Computed values

Al₃GaPd₄ (R3), neutral Al on the Ga site (AlGa), supercell of 32 atoms
functional: vdW-DF3-opt2
DOS within ~0.4 eV of E_F: 0.276 states/eV per atom

PtRh₂Ru₇ (P-6m2), substitutional Ag impurity at the Ru site (AgRu) (site 3 of 4), Ag doping level: 14.3%
functional: DFT (r2SCAN)
DOS within ~0.4 eV of E_F: 0.987 states/eV per atom

NiPd₃Se₈ (C2/m), substitutional S impurity at the Se site (SSe) (site 2 of 3), sublattice concentration 1/24
functional: rVV10
DOS within ~0.4 eV of E_F: 0.451 states/eV per atom

Sn₄MoNb (I4/mcm), substitutional Bi impurity at the Sn site (BiSn), sublattice concentration 1/16
functional: DFT (PBEsol)
DOS within ~0.4 eV of E_F: 0.586 states/eV per atom

AlInZr₂ (I-4m2), substitutional Cd impurity at the In site (CdIn), Cd doping level: 20%
functional: hybrid DFT (HSE06)
DOS within ~0.4 eV of E_F: 0.492 states/eV per atom

Pt₂YSi (Pnma)
functional: optB88-vdW
DOS within ~0.4 eV of E_F: 0.374 states/eV per atom

ZnPt₄Mg₃ (C2/m), substitutional In impurity at the Zn site (InZn), sublattice concentration 1/4
functional: rev-vdW-DF2
remark: doubtful
DOS within ~0.4 eV of E_F: 0.249 states/eV per atom

Al₅CuNi₆ (C2/m), substitutional Fe impurity at the Ni site (FeNi) (next to 7 Al, 1 Cu and 6 Ni), sublattice concentration 1/12
functional: hybrid DFT (HSE06)
DOS within ~0.4 eV of E_F: 0.336 states/eV per atom

LaTi2AlO6 (Pmc21)
functional: hybrid DFT (HSE06)
DOS within ~0.4 eV of E_F: 0.265 states/eV per atom

Cu2GeS3 (Cm)
functional: vdW-DF3-opt2
DOS within ~0.4 eV of E_F: 0.141 states/eV per atom

Ga₃PtY₃ (P-1), neutral H at an interstitial site (Hᵢ), supercell of 28 atoms
functional: DFT (PBEsol)
DOS within ~0.4 eV of E_F: 0.674 states/eV per atom

Al₄NiRh₂Ru (Amm2)
functional: optB86b-vdW
DOS within ~0.4 eV of E_F: 0.310 states/eV per atom